DFT results

1. the gas-phase protolysis PtH(MeCp)(CH3)2 + H2 → PtH2(MeCp)(CH3) + CH4: ωB97X-D3(BJ) Pt-H distance (new bond in the first product) 1.55 Å, Pt-H Mayer bond order (new bond in the first product) 0.87, Hirshfeld charge on the Pt in the first product 0.34 e, H-C distance (new bond in the second product) 1.10 Å, H-C Mayer bond order (new bond in the second product) 1.00